DFT results

HSE06-D3(BJ)//r²SCAN+rVV10 predicts that the etch step (*O)3Si(CH3) + HF(g) + HF(g) → (*O)3SiF + CH4(g) + HF(g) (HF replacing CH3, with a second HF as the proton's relay) on amorphous SiO₂ surface bearing 4.1 Si-CH₃ groups per square nanometer (reacting Si initially has nearest neighbors O at 1.61, 1.64 and 1.66 Å and C at 1.84 Å and loses its bond to the one at 1.84 Å, 1.45 nm² cell) (remark: r2SCAN+rVV10 missed its lab check on barriers; a higher saddle may lie on the way; may include the release of crowding strain; one patch of a glass that a learned potential made; one site of one small amorphous model) has an activation energy from the adsorbed state of 2.55 eV, a TS energy relative to isolated reactants of 1.66 eV and a reverse barrier from the adsorbed products of 3.73 eV.
RPBE//r²SCAN+rVV10 predicts that the etch step (*Si)2(*SiH)SiF + HF(g) + HF(g) → (*Si)2SiF2 + *SiH2 + HF(g) (HF breaking the Si-Si dimer bond, with a second HF as the proton's relay) on Si(100)-(2×1), with one H on each dimer atom (1.18 nm² cell) (remark: r2SCAN+rVV10 missed its lab check on barriers) has an activation energy from the adsorbed state of 1.54 eV and a transition state energy with respect to the separated reactants of 1.29 eV.